Simulation summary

Crystal  Case  Method  Mixing enthalpy ΔH_mix with respect to HfPtSe₄ and HfPtS₄ in the same 2D structure [meV per atom]
Hf2Pt2Se7S  sheet  PBEsol  4.792